Simulation summary

Within r2SCAN+rVV10 with HSE06 band edges, the Rb$_{2}$PbCl$_{6}$ (111) (Fm$\bar{3}$m)/CaSO$_{4}$ (100) (Cmcm) interface is found to have a VBO (Rb$_{2}$PbCl$_{6}$ relative to CaSO$_{4}$) of 0.15 eV and a CBO (Rb$_{2}$PbCl$_{6}$ relative to CaSO$_{4}$) of -5.79 eV. the GaN (10$\bar{1}$0)–CaAu$_{5}$ interface was studied in r2SCAN, where its interface energy per unit area equals 0.44 J/m2. Within r2SCAN, the InP (110)–Bi interface is found to have an interface energy per unit area of 0.56 J/m2. Within r2SCAN+rVV10, Fm-3m Co2MnAl(111) on P-3m1 HfTe2(0001) is found to have a work of separation of 2.06 J/m2, a shortest interatomic distance across the interface of 2.53 Å and a contact potential difference (CPD) of -0.64 eV. Within r2SCAN, the GaSb (100)–LaS interface is found to have an interface energy per unit area of 0.25 J/m2. Within r2SCAN with HSE06 band edges, the CdTe (001)–Pd$_{2}$Si interface (remark: this method failed a lab check: a barrier's change between two contacts on one III–V crystal; this method failed a lab check: a barrier's change between two nitrides or other such compounds on Si or Ge) is found to have an n-type barrier height of 0.55 eV and a p-type barrier height of 0.69 eV. Within r2SCAN+rVV10, P4/mmm FePt(100) on P63/mmc CuAlO2(10-10) is found to have a shortest interatomic distance across the interface of 2.26 Å and an interface dipole potential of -0.28 eV. Hf2Au on CdS(10-10) was studied in r2SCAN, where its interface energy per unit area equals -0.67 J/m2. a Cu (001)/Sn-terminated Ti$_{2}$SnC (0001) stack was studied in r2SCAN+rVV10, where its work of separation equals 2.52 J/m2, its work of adhesion (limited to the metal's work of cohesion) equals 2.52 J/m2, its angle of contact equals 76 deg and its interfacial distance equals 2.32 Å. the ZnO (10$\bar{1}$0) (P6$_{3}$mc)/6H SiC (0001)B interface was studied in r2SCAN+rVV10 (remark: this method missed its lab check), where its VBO (ZnO relative to SiC) equals -1.83 eV and its CBO (ZnO relative to SiC) equals -3.00 eV. Within r2SCAN+rVV10 with HSE06 band edges, Li$_{3}$N (10$\bar{1}$0) (P6/mmm) contacted by ZrC (100) (Fm$\bar{3}$m) (remark: this method failed a lab check: a barrier's change between two metals on one substrate) is found to have an n-type barrier height of 0.32 eV and a p-type barrier height of 1.68 eV. Within r2SCAN, Pt$_{3}$Re/ZrO$_{2}$ (remark: a learned potential made the glass) is found to have a work function of the separated electrode of 5.075 eV and an ideal work of separation with unrelaxed surfaces of 1.802 J/m2. R-3c Al2O3(01-12) on R-3c ScBO3(10-11) was studied in r2SCAN+rVV10 with HSE06 band edges, where its VBO (Al$_{2}$O$_{3}$ relative to ScBO$_{3}$) equals -0.36 eV and its CBO (Al$_{2}$O$_{3}$ relative to ScBO$_{3}$) equals 1.52 eV. the Ga$_{3}$PO$_{7}$ (11$\bar{2}$0) (R3m)/Tm$_{2}$O$_{2}$S (0001) (P$\bar{3}$m1) interface was studied in r2SCAN+rVV10 with HSE06 band edges (remark: 4f levels left out), where its VBO (Ga$_{3}$PO$_{7}$ relative to Tm$_{2}$O$_{2}$S) equals -2.09 eV and its CBO (Ga$_{3}$PO$_{7}$ relative to Tm$_{2}$O$_{2}$S) equals -0.76 eV. Within r2SCAN+rVV10, R32 Ni3Se2(10-11) on Pbam PbZrO3(001) is found to have a shortest interatomic distance across the interface of 2.00 Å and an interface dipole potential of 0.96 eV. Within HSE06 with spin–orbit coupling, the GaAs/Si$_{0.03125}$Ge$_{0.84375}$Sn$_{0.125}$ heterojunction grown on Ge(110) is found to have a VBO (GaAs relative to Si$_{0.03125}$Ge$_{0.84375}$Sn$_{0.125}$) of -0.831 eV, a calculated E$_{g}$(GaAs) of 1.306 eV and a calculated E$_{g}$(Si$_{0.03125}$Ge$_{0.84375}$Sn$_{0.125}$) of 0.308 eV.